First-principles data

| crystal | symmetry | case | method | remark | result | lab value |
|---|---|---|---|---|---|---|
| Ni | Fm-3m | (465) surface, unreconstructed, vicinal to (111) | LDA on rescaled PBEsol geometries | not checked against measurements | work function 5.3 eV | Ni (Fm-3m): work function 5.35 eV |
| (111) Cu3Pd surface | Pm-3m, No. 221 | L12 phase, 17.0 Å slab (1×1, relaxed), cut at a 2.12 Å layer spacing, both faces with Cu and Pd outermost | r2SCAN | - | work function 4.8 eV | - |
| Ni2Al3 | P-3m1 | (11-20) surface, D513 structure, 16.0 Å slab, relaxed in the 1×1 cell, cut between atomic planes 2.00 Å apart, with Ni and Al outermost on both sides | r2SCAN | - | work function 4.8 eV | - |
| (100) W surface | Im-3m, No. 229 | without surface reconstruction | r2SCAN+rVV10 on rescaled PBEsol geometries | not checked against measurements | work function 4.2 eV | work function 4.6 eV (single crystal, (100) face, field emission) |
| Cu | Fm-3m, No. 225 | decohesion at a (100) layer of interstitial boron atoms, B at the cleaved surface after relaxation, B areal density 3.92 nm⁻², i.e. 1 per 4 in-plane primitive cells, uncharged cell, interlayer spacing 1.79 Å at the cut | r2SCAN | - | work function (of the face with B) 5.1 eV | - |